First-principles data

With DFT-r2SCAN, we obtain for the point defect Ba$_\text{Li}$ in ferroelectric lithium metatantalate a minimum Ba–O interatomic distance in charge state +1 of 2.37 angstrom and a Ba off-site displacement, q = +1 of 0.55 angstrom.